crystal & space group & system & functional & remark & result \\
\hline
2H-CuGaO2 & P63/mmc & (10-10) surface, 5.1 Å film & LDA & - & conduction band minimum below the vacuum level 4.5 eV \\
cubic NiAl₃ & #221 & (111)-oriented surface, 13.3 Å film & GGA-PBEsol & doubtful & near-Fermi-level density of states (DOS, window half-width ≈ 0.2 eV) 0.382 states/eV per atom \\
tetragonal Al₂AgCo & #123 & V_Ag (q = 0), 32-atom cell, from the pure elements & SevenNet-l3i5 (machine-learned potential) & - & ΔEf 0.1 eV \\
antiperovskite Mn3AlN & Pm-3m & C substituting for N, 12.5% C & GGA-PBEsol & - & lattice parameter a 3.727 angstrom; ⟨d⟩ from the doped site to its 6 NNs 1.879 angstrom; volumetric strain based on volume per atom 0.306 % \\
bcc Mo & - & (001)-oriented surface, 9.4 Å film & GGA-PBEsol & - & near-Fermi-level density of states (DOS, window half-width ≈ 0.2 eV) 1.050 states/eV per atom \\
AlGa₂As₃ & - & (112̄0) slab, about 8 Å thick ({110} on the underlying cubic axes) & HSE06@PBE & - & calculated bandgap 1.7 eV \\
tetragonal Mo₂Ti₂CN & #119 & (100)-oriented surface, 8.4 Å film & GGA-PBEsol & - & surface energy σ 2.2 J m-2 \\
rhombohedral Hf₅CN₄ & #166 & - & LDA & - & near-Fermi-level density of states (DOS, window half-width ≈ 0.4 eV) 0.266 states/eV per atom \\
orthorhombic HgCdMgTe₃ & #44 & - & GGA-PBEsol & - & isotropic aggregate VS 1.499 km s⁻¹; elastic Debye temperature θD 154.8 K \\
L21 AlMn₂V & - & (110)-oriented surface, 8.2 Å film & GGA-PBE & doubtful & net magnetization 0.8 μB/atom \\
monoclinic LiAuTe₄ & #13 & (010)-oriented surface, 8.8 Å film & GGA-PBE & - & calculated bandgap 0.7 eV \\
hexagonal Ca₃SSe₂ & #187 & (112̄0)-oriented surface, 6.1 Å film & GGA-PBE & - & calculated minimum direct band gap 1.957 eV \\
orthorhombic SnHgTi₂ & #47 & (110)-oriented surface, 7.3 Å film & GGA-PBEsol & - & near-Fermi-level density of states (DOS, window half-width ≈ 0.2 eV) 1.321 states/eV per atom \\
Zn4SnSiGe2N8 & P1 & - & PET-OMat-S (machine-learned potential) & - & isotropic aggregate VS 3.942 km s⁻¹; elastic Debye temperature θD 570.5 K \\
tetragonal NbTaMgO₆ & #102 & - & GGA-PBE & - & V/N 12 A^3/atom \\
MoP & P-6m2 & (11-20) surface, 4.8 Å film & RPBE & doubtful: it includes the strain energy of another functional's geometry & surface energy σ 2.0 J m-2 \\
tetragonal ordered ZnSe₀.₅Te₀.₅ & #115 & - & GGA-PBEsol & - & V/N 25 A^3/atom \\
TiSn2S3Se3 & P3m1 & neutral O interstitial, 36-atom cell & HSE06 & doubtful: the cells may differ in a second way, such as a distortion that only some of them made, so their differences needn't come from the stated change & calculated width of the largest electronic gap close to EF 1.038 eV; calculated E_LUMO − E_HOMO 1.038 eV \\
FeB-type TiSi & - & (100)-oriented surface, 6.5 Å film & GGA-PBE & - & vacuum work function 3.0 eV \\
monoclinic Al₂Ga₂SiO₈ & #8 & Zn_Al (6-fold site), 1 in 4 & GGA-PBE & doubtful & total spin moment per cell 0.999 μ_B \\
SnSiGe4N8 & C2/m & - & GGA-PBEsol & doubtful & ΔHf -0.2 eV/atom \\
In5P3As2 & I-4m2 & (100) surface, 6.4 Å film & WC & - & ionization energy 5.0 eV \\
ordered WSe₀.₂₅S₁.₇₅ & - & V_S (q = 0) (site 3 of 3) in a sheet, 36-atom cell & LDA & doubtful & conduction band minimum below the vacuum level 4.6 eV \\
rhombohedral Ga₅PAs₂Sb₂ & #160 & (112̄0)-oriented surface, 6.2 Å film & r²SCAN & - & conduction band minimum below the vacuum level 4.7 eV \\